compound; case; method; remark; electronic energy of the sextet relative to the doublet [eV]
gaseous FeI2(CO)3⁺; doublet, rearranged, cation of: tricarbonyldiiodoiron; PBE0-D3(BJ)//ωB97X-D3(BJ); "a ground state's spin is unsure; lacks the spin-orbit correction"; 0.17